Calculated properties

SOGGA predicts that FeAs2O (space group Pmc21) (-2.4% uniaxial strain along [100]) has a net spin moment of 0.0 μB per atom.

GFN1-xTB (tight binding) gives α-Ti (space group P63/mmc) (+1.5% biaxial strain in the (10-10) plane) an E(ε) − E(0) of 7.619 meV/atom and an average of the two in-plane principal stresses (tension taken as positive) of 3.390 GPa.

sX-LDA gives CsK4H5 (space group C2/m) a computed band gap of 3.2 eV.

MACE-MPA-0 (machine-learned potential) predicts that Ba5OSe4 (space group Immm) has a frequency of the lowest Γ-point optical mode (negative values denote imaginary frequencies) of -116.9 cm^-1.